Simulation summary

DFT-LDA run on PbCdSn2Te2Se2 in Pmmm, #47 (remark: doubtful: it includes the strain energy of another functional's geometry) finished: ΔE_mix vs. Pmmm PbCdSn2Se4 and Pmmm PbCdSn2Te4 = 41.95 meV atom⁻¹
HSE run on PbCdSn2TeSe3 in Pmmm, #47 (remark: doubtful: it includes the strain energy of another functional's geometry) finished: ΔE_mix vs. Pmmm PbCdSn2Se4 and Pmmm PbCdSn2Te4 = 13.02 meV atom⁻¹